Calculated properties

clean C54-TiSi2(001) surface, reaction MoCl5 → MoCl4* + Cl* at a full inhibitor layer of trimethoxy(propyl)silane (bound by Si(nPr)(OMe)3 → SiC5H13O2* + CH3O*; 1.3 per nm²), supercell area of 1.57 nm² | r²SCAN+rVV10 (remark: not checked against measurements; other bonds change too; the inhibitors move aside, over an unknown barrier; the slab has a lower form) | reaction energy before product desorption, relative to the separated reactants -5.58 eV
reaction Al(N(CH3)2)I2* → Al(N(CH3)2)I* + I* on Al-terminated θ-CuAl2(001) | r²SCAN+rVV10//rev-vdW-DF2 (remark: this method puts whole depositions too far uphill) | reaction energy at infinite separation of the adsorbed species -0.20 eV
decomposition of adsorbed CHCCHC to adsorbed CHCCH and adsorbed atomic carbon on the Ir(111) surface | rev-vdW-DF2 (remark: not checked against measurements) | reaction energy at infinite separation of the adsorbed species 0.14 eV
α-cristobalite SiO2(101) with 4.9 single silanols per nm², reaction O-Mo(NMe2)3* → O-Mo(NMe2)(NMeCH2)* + HNMe2 (hydrogen transfer between ligands; following O-H* + Mo(NMe2)4 → O-Mo(NMe2)3* + HNMe2; the grafted Mo is bonded to one O of the surface), 1.63 nm² cell | RPBE//r²SCAN+rVV10 (remark: not checked against measurements) | ΔE to the non-interacting products (reaction energy) 0.84 eV | reaction energy to the adsorbed products, before desorption 1.10 eV | ΔE_des of the gaseous product -0.26 eV